Calculated properties

harmonic transition-state theory on optB88-vdW//rev-vdW-DF2 gives the reaction cyclo[C(C(C)(CH2))CCHC(CH2)CHCH]* → cyclo[C(C(C)(CH2))CCC(CH2)CHCH]* + H* on Ru(10-15) (remark: the same calculation in rev-vdW-DF2 missed its lab check on barriers) a base-10 logarithm of the forward reaction rate constant in s⁻¹ at 200 °C of 8.9, a base-10 logarithm of the forward reaction rate constant in s⁻¹ at 300 °C of 9.7, a base-10 logarithm of the forward reaction rate constant in s⁻¹ at 400 °C of 10.2 and a log₁₀(k_−1/s⁻¹), reverse step, per site with θ = 1 for each reacting adsorbate, T = 300 °C of 7.0.

harmonic transition-state theory on optB88-vdW//rev-vdW-DF2 predicts that the bond scission of adsorbed Al(CH3)F2 that gives Al(CH3)F* and F* on molybdenum (110) (remark: the same calculation in rev-vdW-DF2 missed its lab check on barriers) has a base-10 logarithm of the forward reaction rate constant in s⁻¹ at 200 °C of 7.0, a base-10 logarithm of the forward reaction rate constant in s⁻¹ at 300 °C of 8.1, a base-10 logarithm of the forward reaction rate constant in s⁻¹ at 400 °C of 8.8, a log₁₀(k_−1/s⁻¹), reverse step, per site with θ = 1 for each reacting adsorbate, T = 300 °C of 11.9 and a log10 of the reactive sticking coefficient at 300 °C of 0.0.